crystal; symmetry; theory; calculated VBM–CBM gap [eV]
Mg14CoVO16 (magnesium cobalt vanadium oxide); P4/mmm; HSE06; 2.49
Na2PtS2 (sodium platinum sulfide); Cmc2_1; HSE06; 2.25